DFT results

Crystal; Space group; Case; Theory; Mean atomic volume [Å3/atom]
trigonal Mg2SrN2; P-3m1; under uniaxial strain of +0.75% in the [1-100] direction; AM05; 14
tetragonal InCu2Rh; P4/mmm; under uniaxial strain of -1.2% in the [001] direction; r²SCAN; 14